{"formula": "BaAuGe", "sg": "P2_13", "xc": "r²SCAN+SOC", "electronic density of states near the Fermi level (within about 0.4 eV) [states/eV per atom]": 0.461}
{"formula": "KTaO3", "sg": "C2/m", "case": "Ti substituting for Ta (5-fold site), 25% Ti", "experiment": "undoped KTaO3 (Pm-3m): band gap 3.4 eV", "xc": "HSE06", "calculated largest gap near E_F [eV]": 3.684, "calculated electronic gap between occupied and empty levels [eV]": 1.288, "total spin magnetic moment of the cell [Bohr magnetons]": 1, "largest atomic spin magnetic moment [Bohr magnetons]": 0.374}
{"formula": "CaAgAsO4", "sg": "I-4", "case": "(100)-oriented surface, 5.6 Å film", "xc": "HSE06", "E_vac − E_VBM [eV]": 7.37}
{"formula": "ZrInSeS", "sg": "R3m", "case": "Zr-site W, 1 in 7", "xc": "r²SCAN-L", "remark": "doubtful: it includes the strain energy of another functional's geometry", "substitution energy [eV]": 3.41}
{"formula": "MgLaAgIn", "sg": "F-43m", "case": "In-site Sn, 1 in 8", "xc": "PBEsol", "electronic density of states near the Fermi level (within about 0.4 eV) [states/eV per atom]": 0.419}
{"formula": "MgCdSi2P4", "sg": "I-4", "case": "Ga substituting for Cd, 1 in 4", "xc": "WC", "remark": "doubtful: it includes the strain energy of another functional's geometry", "substitution energy [eV]": 0.47}
{"formula": "PdRuF6", "sg": "R-3", "xc": "PBEsol", "remark": "doubtful", "electronic density of states near the Fermi level (within about 0.2 eV) [states/eV per atom]": 0.759, "spin polarization P close to the Fermi level [%]": 19.64}
{"formula": "Y2GaTe", "sg": "R-3m", "case": "(10-10)-oriented surface, 9.3 Å film", "xc": "PET-OMAD-S (machine-learned potential)", "surface energy [J/m²]": 0.90}
{"formula": "NiZnAl4", "sg": "I41/amd", "case": "(110) surface, 4.1 Å film", "xc": "LDA", "remark": "doubtful: it includes the strain energy of another functional's geometry", "surface energy [J/m²]": 1.46}
{"formula": "Ni6AlTe2", "sg": "Cm", "case": "neutral native Te interstitial, 36-atom cell, from the pure elements", "xc": "GAM", "remark": "doubtful: it includes the strain energy of another functional's geometry", "energy of formation [eV]": 2.23}
{"formula": "CuPtF6", "sg": "P-1", "case": "Pt-site vanadium, 1 in 6", "xc": "r²SCAN+rVV10", "remark": "doubtful", "total spin magnetic moment of the cell [Bohr magnetons]": 5, "largest atomic spin magnetic moment [Bohr magnetons]": 0.782}
{"formula": "ZrTaRu", "sg": "I4mm", "xc": "MACE-MPA-0 (machine-learned potential)", "E_f [eV/atom]": -0.34}
{"formula": "K2HfPoO6", "sg": "Fm-3m", "case": "neutral antisite Hf on the K sublattice, 30-atom cell, from the pure elements", "xc": "PBEsol", "energy of formation [eV]": -2.60}
{"formula": "Ca6NbO8", "sg": "I4/mmm", "case": "neutral interstitial C, 30-atom cell, from the pure elements", "xc": "AM05", "remark": "doubtful: it includes the strain energy of another functional's geometry", "energy of formation [eV]": 1.38}
{"formula": "PdCuSn2", "sg": "P-3m1", "case": "(11-20)-oriented surface, 6.1 Å film", "xc": "r²SCAN+SOC", "remark": "doubtful: it includes the strain energy of another functional's geometry", "surface energy [J/m²]": 0.99}
{"formula": "Zn2ZrF8", "sg": "C2/m", "xc": "HSE06", "minimum distance between any two atoms [Å]": 1.974}
{"formula": "CoPtNi2", "sg": "P4mm", "case": "(110)-oriented surface, 7.4 Å film", "xc": "r²SCAN", "remark": "doubtful: it includes the strain energy of another functional's geometry", "surface energy [J/m²]": 2.20}
{"formula": "Mg2Cr2O7", "sg": "C2/m", "case": "(110)-oriented surface, 9.9 Å film", "xc": "HSE06", "calculated band gap [eV]": 1.85}
{"formula": "CsSnS3", "case": "(110) slab, about 7 Å thick", "xc": "TM", "E_vac − E_CBM [eV]": 2.84}
{"formula": "HfCo2NiSi5", "sg": "P3m1", "case": "neutral Si-site vacancy (site 4 of 5), 36-atom cell", "xc": "MS0", "electronic density of states near the Fermi level (within about 0.4 eV) [states/eV per atom]": 0.330}
{"formula": "Pd12AuBi3", "sg": "P4/mmm", "case": "Pd-site Zn (site 2 of 5), 1 in 24", "xc": "PBEsol", "electronic density of states near the Fermi level (within about 0.4 eV) [states/eV per atom]": 0.574}
{"formula": "YTi2Ru3", "sg": "P4/mmm", "case": "(110)-oriented surface, 4.4 Å film", "xc": "r²SCAN", "remark": "doubtful", "electronic density of states near the Fermi level (within about 0.2 eV) [states/eV per atom]": 0.955}
{"formula": "SrAcFeO4", "sg": "I4mm", "xc": "r²SCAN", "electronic density of states near the Fermi level (within about 0.4 eV) [states/eV per atom]": 0.142, "spin polarization P close to the Fermi level [%]": -56.89, "largest atomic spin magnetic moment [Bohr magnetons]": 3.871}
{"formula": "titanium diselenide", "case": "Se-site P in a sheet, 1 in 24", "xc": "PET-OMat-S (machine-learned potential)", "substitution energy [eV]": 1.38}
{"formula": "RhTeS2", "sg": "R-3m", "xc": "r²SCAN+SOC", "electronic density of states near the Fermi level (within about 0.2 eV) [states/eV per atom]": 0.288, "⟨v_F⟩ [10⁵ m/s]": 6.159}
{"formula": "LaYTiO5", "sg": "P1", "case": "neutral Ti vacancy, 32-atom cell", "xc": "HSE06", "avg. 1NN radial relaxation around the defect (+ outward, − inward) [Å]": 0.182, "maximum host-atom displacement [Å]": 0.664}
{"formula": "TaIr3Si2", "sg": "P4/mmm", "xc": "PBEsol", "C33 [GPa]": 440.0, "C44 [GPa]": 122.5, "Poisson's ratio (Voigt–Reuss–Hill average)": 0.314, "polycrystalline longitudinal sound velocity [km s⁻¹]": 5.275, "v_t (polycrystal) [km s⁻¹]": 2.748, "Debye temperature from elastic constants [K]": 381.7}
{"formula": "MgAg2TeSe4", "sg": "Imma", "case": "(110) surface, 8.3 Å film", "xc": "HSE06", "electronic density of states near the Fermi level (within about 0.2 eV) [states/eV per atom]": 0.137}
{"formula": "Na2Cu2ZrS4", "sg": "C2/m", "case": "(001)-oriented surface, 6.5 Å film", "xc": "HSE06", "calculated lowest direct band-gap energy E_dir [eV]": 1.038}
{"formula": "Zr4Cr2Ti5Mn", "sg": "Amm2", "xc": "PBEsol", "atomic volume [Å3/atom]": 16.8}
{"formula": "NaPt3O4", "sg": "Pm-3n", "xc": "r²SCAN", "electronic density of states near the Fermi level (within about 0.4 eV) [states/eV per atom]": 0.178}
{"formula": "Zr4NiBi2", "sg": "I4/mcm", "xc": "r²SCAN", "atomic volume [Å3/atom]": 23.1}